First-principles data

a-In–Ga–Zn–O with cation ratio In:Ga:Zn = 2:3:1, O vacancy with one H 3.0 Å away (charge 0; as H on metal; the missing O was bonded to 2 Ga and 1 Zn; the metals nearest to the vacant site are Zn at 2.1 Å, In at 2.1 Å, In at 2.5 Å, Ga at 3.2 Å and Ga at 3.6 Å) | HSE06 (remark: not checked against measurements; a learned potential made the glass) | energy relative to the mean of the two neighbouring charge states (positive if this form is never stable) 0.81 eV